DFT results

[PET-OMAD-S (machine-learned potential)] orthorhombic TaHf2NbSi4 (Pmmm): volume = 16.3 Å³/atom
[LDA] hexagonal Nb2CO (P-62m): lattice constant a = 5.220 Å, lattice constant c = 5.813 Å